Calculated properties

[HSE06] LaCN2F in P2_1/m, (110) surface, 6.3 Å thick film: mean distance to the nearest neighbour = 1.667 Å, distance between the film's outermost nuclei = 5.875 Å, shortest distance between two atoms = 1.209 Å
[r2SCAN] Sc4Pd5Ag in P4/mmm, (110) surface, 9.3 Å thick film: mean distance to the nearest neighbour = 2.700 Å, distance between the film's outermost nuclei = 7.488 Å, shortest distance between two atoms = 2.627 Å
[r2SCAN] AgAl in Fd-3m, (001) surface, 10.0 Å thick film: mean distance to the nearest neighbour = 2.820 Å, distance between the film's outermost nuclei = 8.045 Å, shortest distance between two atoms = 2.801 Å
[r2SCAN] LuPb2 in I4/mmm, (101) surface, 14.5 Å film: mean distance to the nearest neighbour = 3.189 Å, distance between the film's outermost nuclei = 13.43 Å, shortest distance between two atoms = 3.096 Å
[HSE06] ZnMoO4 in P2/c, (001) surface, 9.7 Å film: mean distance to the nearest neighbour = 1.784 Å, distance between the film's outermost nuclei = 9.611 Å, shortest distance between two atoms = 1.742 Å
[r2SCAN] Sn3AsTe2 in C2/m, (001) surface, 6.6 Å film: mean distance to the nearest neighbour = 2.957 Å, distance between the film's outermost nuclei = 4.422 Å, shortest distance between two atoms = 2.851 Å
[r2SCAN] Ti2TaRh3 in P4/mmm, (110) surface, 6.2 Å thick film: mean distance to the nearest neighbour = 2.618 Å, distance between the film's outermost nuclei = 4.561 Å, shortest distance between two atoms = 2.542 Å
[HSE06] LaZnPO in P4/nmm, (101) surface, 3.6 Å thick film: mean distance to the nearest neighbour = 2.286 Å, distance between the film's outermost nuclei = 2.016 Å, shortest distance between two atoms = 2.233 Å
[PBEsol] MgZn2O3, (10-10)-oriented film, ~10 Å thick ({211} of the parent cubic lattice), outermost Zn replaced by Sn: mean distance to the nearest neighbour = 2.017 Å, height between the outermost atoms = 9.947 Å, distance from a replaced site to the nearest atom of the rest of the film = 2.115 Å
[HSE06] Mg3SSe2 in Immm, (100) surface, 9.5 Å thick film: mean distance to the nearest neighbour = 2.567 Å, distance between the film's outermost nuclei = 7.801 Å, shortest distance between two atoms = 2.459 Å
[PBEsol] AuSnBi in P3m1, (11-20) surface, 8.4 Å film: mean distance to the nearest neighbour = 2.782 Å, distance between the film's outermost nuclei = 6.159 Å, shortest distance between two atoms = 2.726 Å
[HSE06] strontium dioxide in Immm, (100) surface, 6.3 Å thick film: mean distance to the nearest neighbour = 1.818 Å, distance between the film's outermost nuclei = 4.107 Å, shortest distance between two atoms = 1.463 Å
[r2SCAN] RhPd in P3m1, (11-20) surface, 9.5 Å thick film: mean distance to the nearest neighbour = 2.629 Å, distance between the film's outermost nuclei = 8.184 Å, shortest distance between two atoms = 2.545 Å
[r2SCAN] In2AsSb in Pmc21, (110) surface, 11.6 Å film: mean distance to the nearest neighbour = 2.670 Å, distance between the film's outermost nuclei = 9.840 Å, shortest distance between two atoms = 2.556 Å
[rVV10] Eu3Bi2S4F4 in I4/mmm, two-dimensional crystal, layer count 2: mean distance to the nearest neighbour = 2.594 Å, height between the outermost atoms = 28.90 Å, mean spacing of the layers = 16.11 Å
[PBEsol] Sc2SbSe in R-3m, (10-10) surface, 10.2 Å thick film: mean distance to the nearest neighbour = 2.679 Å, distance between the film's outermost nuclei = 9.404 Å, shortest distance between two atoms = 2.571 Å